- AuLaSb in P3m1: PET-MAD-S 1.6 (machine-learned potential) frequency of the lowest Γ-point optical mode (negative values denote imaginary frequencies) 66.98 1/cm